Simulation summary

Q: What does GGA-PBEsol give for Pb2SSe (R-3m) (at 0.5 GPa)?
A: The lowest optical phonon at the zone centre (negative if imaginary) is 55.34 cm⁻¹.

Q: What does PET-MAD-S 1.6 (machine-learned potential) give for rhombohedral PdAu (R-3m, No. 166)?
A: The lowest optical phonon at the zone centre (negative if imaginary) is 92.08 cm⁻¹.

Task: estimate the GFN1-xTB (tight binding) result for orthorhombic SnGeSi4 (Imm2, No. 44) (under biaxial strain of -2.25% in the (001) plane).
Answer: lowest optical phonon at the zone centre (negative if imaginary) 46.85 cm⁻¹

Q: What does PET-OMat-S (machine-learned potential) give for hexagonal ordered Sn0.5Ge0.5 (P63mc, No. 186) (+1.6% [11-20] uniaxial strain)?
A: The lowest optical phonon at the zone centre (negative if imaginary) is 32.82 cm⁻¹.

Task: estimate the GGA-PBE result for Zn4InScO7 (P63/mmc).
Answer: lowest optical phonon at the zone centre (negative if imaginary) 27.27 cm⁻¹

Q: What does GFN1-xTB (tight binding) give for β-copper(I) chloride (under biaxial strain of -0.5% in the (0001) plane)?
A: The lowest optical phonon at the zone centre (negative if imaginary) is 50.84 cm⁻¹.

Q: What does r2SCAN+rVV10 give for tetragonal MgSn3O4 (P4mm, No. 99)?
A: The lowest optical phonon at the zone centre (negative if imaginary) is 33.77 cm⁻¹.

Task: estimate the PET-OMAD-S+D3(BJ) (machine-learned potential) result for trigonal Sn2Pt2S7Se (P3m1, No. 156) (remark: doubtful: it relaxed to a cell whose proportions differ from the given one's by over 8%).
Answer: lowest optical phonon at the zone centre (negative if imaginary) 28.78 cm⁻¹

Q: What does GGA-PBEsol give for a sheet of CuSnO2 (in-plane εxx = εyy = +0.75%)?
A: The lowest optical phonon at the zone centre (negative if imaginary) is 151.3 cm⁻¹.

Task: estimate the SevenNet-0 (machine-learned potential) result for rhombohedral ordered In0.75Ga0.25H3 (R-3m, No. 166).
Answer: lowest optical phonon at the zone centre (negative if imaginary) 42.25 cm⁻¹

Task: estimate the PET-OMAD-S+D3(BJ) (machine-learned potential) result for MgCdZn2S4 (Pm).
Answer: lowest optical phonon at the zone centre (negative if imaginary) 44.47 cm⁻¹

Q: What does GGA-PBEsol give for trigonal ordered Ge0.75Si0.25 (P3m1, No. 156) (-1% [0001] uniaxial strain)?
A: The lowest optical phonon at the zone centre (negative if imaginary) is 50.72 cm⁻¹.

Task: estimate the GGA-PBEsol result for tetragonal barium aluminum tantalate (Ba2AlTaO6) (P4/mmm, No. 123) (under biaxial strain of +2% in the (001) plane).
Answer: lowest optical phonon at the zone centre (negative if imaginary) 67.43 cm⁻¹

Task: estimate the LDA result for a sheet of carbon (C) (in-plane εxx = εyy = -2.4%).
Answer: lowest optical phonon at the zone centre (negative if imaginary) 820.0 cm⁻¹

Q: What does SevenNet-l3i5 (machine-learned potential) give for Ta2NbN3 (R32) (+1.6% biaxial strain in the (10-10) plane)?
A: The lowest optical phonon at the zone centre (negative if imaginary) is 141.1 cm⁻¹.

Q: What does PET-OMat-S (machine-learned potential) give for trigonal ordered W0.5Mo0.5N (P-3m1, No. 164)?
A: The lowest optical phonon at the zone centre (negative if imaginary) is 131.9 cm⁻¹.

Q: What does GFN1-xTB (tight binding) give for tetragonal In4Ga3AlN8 (P-4, No. 81)?
A: The lowest optical phonon at the zone centre (negative if imaginary) is 73.38 cm⁻¹.

Q: What does MACE-MPA-0 (machine-learned potential) give for trigonal CuCd3Zn2O6 (P3m1, No. 156)?
A: The lowest optical phonon at the zone centre (negative if imaginary) is 14.00 cm⁻¹.

Q: What does GGA-PBEsol give for tetragonal ordered CdTe0.5S0.5 (P-4m2, No. 115)?
A: The lowest optical phonon at the zone centre (negative if imaginary) is 41.96 cm⁻¹.

Q: What does MACE-MPA-0+D3(BJ) (machine-learned potential) give for MgSnO3 (R32)?
A: The lowest optical phonon at the zone centre (negative if imaginary) is 189.6 cm⁻¹.

Q: What does PBE+D4 give for orthorhombic NaCuAlS3 (Imm2, No. 44) (remark: doubtful)?
A: The lowest optical phonon at the zone centre (negative if imaginary) is -254.2 cm⁻¹.

Q: What does MACE-MPA-0+D3(BJ) (machine-learned potential) give for 1T-HfS2 (P-3m1) (+3% biaxial strain in the (0001) plane, other dimensions held)?
A: The lowest optical phonon at the zone centre (negative if imaginary) is 152.7 cm⁻¹.

Q: What does PET-OMat-S (machine-learned potential) give for SrScGa8 (C2/m)?
A: The lowest optical phonon at the zone centre (negative if imaginary) is 40.57 cm⁻¹.

Task: estimate the GGA-PBEsol result for chalcopyrite silver indium sulfide (under biaxial strain of -3% in the (110) plane).
Answer: lowest optical phonon at the zone centre (negative if imaginary) 24.93 cm⁻¹

Task: estimate the SevenNet-l3i5 (machine-learned potential) result for ZnSnO3 (C2/m).
Answer: lowest optical phonon at the zone centre (negative if imaginary) 78.02 cm⁻¹

Task: estimate the GGA-PBE result for ScGa2AlO6 (R3).
Answer: lowest optical phonon at the zone centre (negative if imaginary) 162.4 cm⁻¹

Q: What does PET-OMat-S (machine-learned potential) give for monoclinic RuNi3GeSi3 (Pm, No. 6)?
A: The lowest optical phonon at the zone centre (negative if imaginary) is 123.8 cm⁻¹.

Task: estimate the GGA-PBEsol result for trigonal ordered In0.5Al0.5Sb (P3m1, No. 156) (shear strain of +5.4% between the [11-20] and [0001] directions).
Answer: lowest optical phonon at the zone centre (negative if imaginary) 34.15 cm⁻¹

Q: What does GGA-PBEsol give for fluorite-type Al2Cu (Fm-3m) (-3% biaxial strain in the (001) plane)?
A: The lowest optical phonon at the zone centre (negative if imaginary) is 263.0 cm⁻¹.

Q: What does GGA-PBE give for LiRuIn2 (Fm-3m)?
A: The lowest optical phonon at the zone centre (negative if imaginary) is 141.6 cm⁻¹.

Q: What does MACE-MPA-0 (machine-learned potential) give for trigonal ordered CdS0.5Se0.5 (P3m1, No. 156) (under biaxial strain of -4.5% in the (0001) plane)?
A: The lowest optical phonon at the zone centre (negative if imaginary) is 33.08 cm⁻¹.

Q: What does GGA-PBE give for KNbO3 (Amm2)?
A: The lowest optical phonon at the zone centre (negative if imaginary) is 36.36 cm⁻¹ and the mean electronic relative permittivity is 5.137.
Experimentally, KNbO3 (Amm2) has an electronic permittivity of 4.69.